Compound & Space group & Case & Method & Result \\
\hline
rhombohedral NbBiLi2O6 & R3, no. 146 & (0001) biaxial strain, ε = -1.5% & MACE-MPA-0 (machine-learned potential) & energy relative to the unstrained cell 3.182 meV/atom; mean in-plane stress, positive in tension -2.987 GPa \\
tetragonal ordered Hf0.25Zr0.75O2 & I-42m, no. 121 & uniaxial strain ∥ [110]: -1% & PET-MAD-S 1.6 (machine-learned potential) & energy relative to the unstrained cell 0.828 meV/atom; uniaxial stress, positive in tension -2.485 GPa \\